DFT results

RPBE ΔSCF on r²SCAN+rVV10 geometries gives a surface Ir atom (bonded to H and 9 Ir; level with the adsorbate-free surface's top heavy atom; one of 2 alike) beside reacted Si2H6 (split into H2Si2 (on Ir) and 4 × H (on Ir)) on bare (111)-oriented iridium surface (areal coverage of 0.98 per square nanometer) (remark: its lab check passed, but had no case like this; other products may be lower) a core-level Ir 4f7/2 binding energy (from the Fermi level, calibrated to one measured line) of 60.35 eV and a core-level Ir 4f7/2 binding-energy shift (relative to the substrate's own line) of -0.46 eV.